Simulation summary

| compound | system | method | remark | work function [eV] |
|---|---|---|---|---|
| TaMoTe$_{4}$ | 2D slab | LDA | - | 5.20 |
| ZrSiCSn | sheet | PW91 | doubtful | 4.55 |
| WPtTe$_{4}$ | 2D slab | PBE | - | 4.17 |
| FeI$_{2}$ | 2D slab | PBE | - | 5.00 |
| La$_{2}$TeI$_{2}$ | 2D slab | HSE06 | doubtful: this k-mesh is coarse for a metal | 3.72 |
| PdTiMoSe$_{6}$ | 2D slab, both in-plane lattice constants changed by +2.4% | PBE | doubtful | 5.41 |
| AuInTe$_{2}$ | 2D slab | PW91 | - | 4.33 |
| WMoO$_{6}$ | 2D slab | PBE | doubtful | 7.90 |
| TaInPCl | 2D slab | PBE | doubtful | 4.16 |
| MoReS$_{4}$ | 2D slab, both in-plane lattice constants changed by +0.8% | PW91+SOC | - | 4.57 |
| In$_{6}$SSe$_{2}$Te$_{6}$ | 2D slab | PBE | doubtful | 5.27 |
| TiTe$_{2}$ | 2D slab | PBE | - | 4.86 |
| CrAsSe$_{4}$ | 2D slab | PBEsol | - | 5.46 |
| MoZrS4 | sheet, on the lattice of HfZrS4 | revPBE | - | 5.61 |
| NbSnS4 | sheet | BLYP | - | 5.55 |
| LaI2 | sheet | PBE+D3 | - | 3.83 |
| NbTe2 | sheet | revPBE | - | 4.94 |
| NbSeTe | sheet, -2% biaxial strain in its plane | PBEsol | - | 5.04 |
| HfSnSe$_{4}$ | 2D slab, lattice fixed to that of HfSnS$_{4}$ | PBEsol | doubtful | 5.52 |
| TiSe$_{2}$ | 2D slab, both in-plane lattice constants changed by +2.4% | PBEsol | - | 5.41 |
| HfSnTe4 | sheet | r2SCAN | - | 5.48 |
| AsGaSe$_{2}$Te | 2D slab, both in-plane lattice constants changed by +1.5% | PBEsol | doubtful | 5.41 |
| GeSb$_{2}$Se$_{4}$ | 2D slab, both in-plane lattice constants changed by +3.6% | LDA | doubtful | 5.40 |
| CoPtBr4 | sheet | optB86b-vdW | - | 5.09 |
| Cr$_{3}$CoS$_{4}$Br$_{4}$ | 2D slab, +1.2% uniaxial strain along the shortest lattice vector | PBEsol | - | 5.78 |
| TiCl$_{3}$ | 2D slab | r2SCAN | - | 5.42 |
| VSn$_{3}$S$_{8}$ | 2D slab, both in-plane lattice constants changed by +3% | PBE | doubtful: the cells may be in different spin or electronic states, so their differences needn't come from the stated change | 6.35 |
| MoReSe$_{4}$ | 2D slab | PBEsol | - | 4.32 |
| SnSSe | 2D slab, lattice fixed to that of WSSe | PBEsol | doubtful | 5.40 |
| tungsten vanadium sulfide (WVS4) | 2D sheet | PBE | - | 5.83 |
| AuGaSSe | 2D slab | HSEsol | doubtful: this k-mesh is coarse for a metal | 5.57 |
| WReS$_{3}$Se | 2D slab, uniaxial strain of -1.5% in the sheet plane, transverse to the shortest primitive vector | rev-vdW-DF2 | doubtful | 4.53 |